DFT results

| crystal | case | functional | remark | result |
|---|---|---|---|---|
| polar orthorhombic (Pca21) HfO2 with Ce on 12.5% of the cation sites | (001) film at 0% biaxial strain, one quasi-random Hf28Ce4O64 cell, lowest unconstrained path found for polarization reversal in 32 formula units | HSE06 on r2SCAN+rVV10 geometries | not checked against measurements | switching barrier 45.2 meV per formula unit |
| In-Ga-Zn oxide (amorphous, 2:1:3 metal atomic ratio) | O atom (bonded to 2 In and 1 Zn; to 2 In and 2 Zn without the defect; 2.77 Å from the defect) at an O vacancy (charge +2; the missing O was bonded to 3 In and 1 Zn; nearest metals In at 2.3 Å, In at 2.3 Å, In at 2.4 Å, Zn at 2.8 Å and Zn at 3.3 Å) | r2SCAN meta-GGA | such values missed their lab check; a learned potential made the glass | quadrupole coupling C_Q of ¹⁷O 4.92 MHz; field-gradient asymmetry η 0.44 |